- ZrMo3C4 (zirconium molybdenum carbide) (I4/mmm): GAM E_f 0.46 eV per atom